Calculated properties

crystal, space group, case, method, result
WFePt2, I4/mmm, "(100) surface, 3.8 Å film", HSE06, net magnetic moment μ 0.77 μ_B/atom
ordered Ba0.5Ca0.5TaO3, P4/mmm, "neutral missing oxygen atom (VO) (2-fold site), 30-atom cell", r²SCAN, density of states within about 0.4 eV of the Fermi energy 0.231 states/eV per atom
In3ScTi3(0001), P63/m, 11.7 Å film, PET-MAD-S 1.6 (machine-learned potential), surface formation energy 1.26 J/m2
Al2Mn4TaTi, P4/mmm, -, PBEsol, V/N 12.8 Å^3/atom
In4Ga4N7As, Pm, "Cd substituting for Ga (site 2 of 4), 12.5% Cd", LDA, density of states within about 0.4 eV of the Fermi energy 0.044 states/eV per atom
Sr5MgIn4, -, "(110) film, about 9 Å thick, with Hg for the outermost In", MS1, work function Φ 2.76 eV
ZrSnO4, C2/c, "(001) surface, 5.7 Å film", HISS, ionization energy 7.16 eV
Mo8TaTi3, Immm, "lead substitutional on molybdenum (PbMo) (next to 9 Mo, 2 Ta and 3 Ti), 1 in 24", r²SCAN, lattice parameter a 4.477 angstrom; cell parameter along the b axis 8.930 angstrom; lattice constant c 9.655 angstrom; mean dopant–neighbour distance over the 14 closest atoms 2.986 angstrom; volumetric strain based on volume per atom 1.436 %
Mo6Ti(100), Fmmm, 4.7 Å film, r²SCAN, work function Φ 3.83 eV
C4Ta4Ti3V, P3m1, "hafnium substitutional on titanium (Hf_Ti) (site 1 of 3), 1 in 12", HSE06, substitution energy 0.20 eV
InSbTe3, Pnma, -, r2SCAN+rVV10+SOC, conduction-band effective mass 0.27 m_e
La2NiPdSb2(11-20), P-6m2, 4.5 Å film, r²SCAN, average nearest-neighbor distance ⟨dNN⟩ 2.638 angstrom; separation of the film's two opposite outermost atomic planes 2.950 angstrom; minimum atomic pair distance r_min 2.523 angstrom